First-principles data

Fe6Co3PtNi2 (P4/mmm), zinc-for-iron substitution (site 2 of 3), doped with 8.33% zinc | GGA-PBEsol | length of lattice vector a: 2.663 Å | c: 19.35 Å | avg. dopant–NN distance (12 neighbors): 2.597 Å | ΔV_atom/V_atom: 0.470 %
Ta2MoAlN2 (P21/m), titanium-for-tantalum substitution (site 1 of 2), substitution level 1/8 | r²SCAN | length of lattice vector a: 5.954 Å | b-axis lattice constant: 3.087 Å | c: 7.928 Å | avg. dopant–NN distance (5 neighbors): 2.186 Å | ΔV_atom/V_atom: -0.788 %
NbGe2 (P3212), vanadium-for-niobium substitution, substitution level 1/9 | r²SCAN | length of lattice vector a: 4.959 Å | c: 6.754 Å | avg. dopant–NN distance (10 neighbors): 2.756 Å | ΔV_atom/V_atom: -1.071 %
MgZrNi2 (P4/mmm) | r²SCAN | length of lattice vector a: 4.446 Å | c: 3.044 Å | mass per unit volume: 6.426 g/cm^3 | mean nearest-neighbor separation: 2.694 Å | mean nearest-neighbour (NN) distance of zirconium for a coordination number of 14: 2.873 Å
CdHgZnS3 (P1), lithium-for-zinc substitution, substitution level 1/4 | rev-vdW-DF2 | length of lattice vector a: 4.089 Å | b-axis lattice constant: 6.592 Å | c: 10.05 Å | avg. dopant–NN distance (4 neighbors): 2.497 Å | ΔV_atom/V_atom: -0.696 %
Sr3Sc2O6 (I4/mmm), barium-for-strontium substitution (8-fold site), substitution level 1/9 | r²SCAN | length of lattice vector a: 4.083 Å | c: 20.31 Å | avg. dopant–NN distance (8 neighbors): 2.716 Å | ΔV_atom/V_atom: 1.745 %
IrAl3 (P63/mmc), indium-for-aluminum substitution (3-fold site), doped with 4.17% indium | r²SCAN | length of lattice vector a: 4.305 Å | c: 7.741 Å | avg. dopant–NN distance (3 neighbors): 2.605 Å | ΔV_atom/V_atom: 1.573 %
Pd3Al (P4/mbm) | r²SCAN | length of lattice vector a: 5.366 Å | c: 4.051 Å